Simulation summary

* WCrGa8 in C2/m, #12: DFT-PBE formation energy 0.09 eV/atom
* tetragonal rutile VO2: DFT (r2SCAN) (remark: doubtful: it includes the strain energy of another functional's geometry) formation energy -2.64 eV/atom; vs measured: formation enthalpy -713 kJ/mol (tetragonal)
* HfTa3Al2C2 in P3m1, #156: DFT (r2SCAN) formation energy -0.67 eV/atom
* rock-salt CdTe: DFT-PBE formation energy -0.28 eV/atom; vs measured: CdTe (β, F-43m): formation enthalpy -100 kJ/mol, or -0.52 eV/atom
* ordered RuGe0.5Si0.5 in P4/mmm, #123: DFT (r2SCAN) formation energy -0.41 eV/atom
* ZnInAl in P4mm, #99: DFT (LDA) formation energy 0.13 eV/atom
* Al2ScInN4 in R3m, #160: DFT-PBE formation energy -0.89 eV/atom
* CaMg14Ta in P-6m2, #187: DFT-PBEsol formation energy 0.13 eV/atom
* antiperovskite Co3ZnC: WC formation energy -0.05 eV/atom
* PbGeSi14 in P-42m, #111: PET-MAD-S 1.6 (machine-learned potential) formation energy 0.09 eV/atom
* HfSnSe4 in P-3m1, #164: DFT (LDA) (remark: doubtful: it includes the strain energy of another functional's geometry) formation energy -0.82 eV/atom
* Mn2Pt2SnSb in R3m, #160: DFT-PBE formation energy -0.36 eV/atom
* rock-salt CaSe in Fm-3m, #225: DFT-PBE formation energy -2.02 eV/atom; vs measured: formation enthalpy -88 kcal/mol (298 K)
* Zr4Cr3N7 in C2/m, #12: r²SCAN+rVV10 (remark: doubtful: it includes the strain energy of another functional's geometry) formation energy -1.50 eV/atom
* In3AsSb2 in P3m1: DFT-PBE (remark: doubtful: it includes the strain energy of another functional's geometry) formation energy -0.13 eV/atom
* ZrPtGe in F-43m, #216: PET-MAD-S 1.6 (machine-learned potential) formation energy -1.10 eV/atom
* PdSe in Fm-3m, #225: DFT (r2SCAN) (remark: doubtful: it includes the strain energy of another functional's geometry) formation energy -0.25 eV/atom
* Pt2CuIn in P4/mmm, #123: DFT-PBE formation energy -0.31 eV/atom
* SnCoVO4 in Imma, #74: PBE+U formation energy -1.76 eV/atom
* WS2 in Fd-3m, #227: DFT-PBEsol formation energy -0.52 eV/atom; vs measured: WS2 (P63/mmc): formation enthalpy -259.41 kJ/mol, or -0.89619 eV/atom (298 K)
* HfZrTa2Si4 in Pmmm: DFT-PBE (remark: doubtful: it includes the strain energy of another functional's geometry) formation energy -0.35 eV/atom
* ordered W0.25Mo0.75Se2 in P-6m2, #187: DFT-PBE (remark: doubtful: it includes the strain energy of another functional's geometry) formation energy -0.63 eV/atom
* Sn2CGe in R3m, #160: DFT (LDA) formation energy 0.69 eV/atom
* AlBN2 in C2/m, #12: SevenNet-l3i5 (machine-learned potential) (remark: doubtful: it includes the strain energy of another functional's geometry) formation energy -0.84 eV/atom